Calculated properties

According to DFT (PBE), the V_Zr^0 defect in A15 Zr3Sn in Pm-3n (supercell size: 32 atoms, chemical potential limit: Zr-rich) (remark: doubtful: it includes the strain energy of another functional's geometry) has a ΔE_f of 1.3 eV.
At the DFT (PBEsol) level, a neutral B interstitial in B2 RuAl in Pm-3m (32-atom cell) shows an average DOS within approximately ±0.4 eV of the Fermi level of 0.599 states/eV per atom.
At the r2SCAN meta-GGA level, the (001) surface of tetragonal LaC2 in I4/mmm (13.1 Å film) shows an average DOS within approximately ±0.2 eV of the Fermi level of 0.331 states/eV per atom.
At the MACE-MPA-0 (machine-learned potential) level, a (11-20) slab of Co3 Ge2 in P-6m2 (7.9 Å thick film) shows a surface formation energy of 1.4 J m⁻².
Measurements on bulk NaNO2 (Imm2) find an optical gap of 3.14 eV (293 K). According to HSE06@PBE, the (010) surface of NaNO2 in Imm2 (5.4 Å film) has a computed energy gap of 4.5 eV.
At the MACE-MPA-0+D3(BJ) (machine-learned potential) level, Al1 Ga3 O6 in Pm shows an excess enthalpy over a mechanical mixture of R3m Al2O3 and R3m Ga2O3 of 42.81 meV/atom.
At the PW91 level, the (11-20) surface of TiNbN2 in P-6m2 (5.9 Å film) (remark: doubtful: it includes the strain energy of another functional's geometry) shows a surface formation energy of 2.7 J m⁻².
At the GLLB-SC level, a two-dimensional (2D) nanosheet of hexagonal MoTe2 (3 layers thick) shows an electron effective mass m* of 0.54 m_e.
At the PET-OMat-S (machine-learned potential) level, a (001) slab of Cr3 S4 in C2/m (5.2 Å thick film) (remark: not the ground state) shows a surface formation energy of 1.0 J m⁻².
At the PBEsol+D3 level, the (110) surface of zinc-blende GaSb in F-43m (17.3 Å film) (remark: doubtful: it includes the strain energy of another functional's geometry) shows a surface formation energy of 0.7 J m⁻².
According to DFT (PBEsol), Ni1 Si2 Ti1 in Pmmn has a volume per atom of 13 Å3/atom.
According to DFT-LDA, a two-dimensional (2D) nanosheet of Ce1 O2 S2 Zr1 in R3m (number of layers: 1) (remark: doubtful) has a VBM depth below vacuum of 7.5 eV.
At the DFT (PBEsol) level, Nb5 S2 Te2 in C2/m shows a mean nearest-neighbour (NN) distance of tellurium for a coordination number of 6 of 2.852 angstrom.
At the rVV10 level, a (10-10) slab of Mo1 N2 Ti1 in P-3m1 (12.2 Å thick film) shows a work function Φ of 4.4 eV.
At the DFT (PBE) level, the V_O^0 defect (site 2 of 2) in Fe2 O6 Ru1 Sc1 in R3 (supercell of 40 atoms) (remark: doubtful) shows a net spin magnetisation per cell of 3.964 Bohr magnetons and a largest local spin magnetic moment μ_spin of 3.391 Bohr magnetons.
At the PET-OMAD-S+D3(BJ) (machine-learned potential) level, Br4 Cd1 Zn1 in C2/m shows a volume per atom of 25 Å3/atom.